Computed values

reaction CHCHC* → CHC* + CH* on Si/Ti-terminated C54-TiSi2(131) (axes a < b < c) by optB88-vdW//rev-vdW-DF2 (remark: the same calculation in rev-vdW-DF2 missed its lab check) -> activation energy from the adsorbed reactant 1.19 eV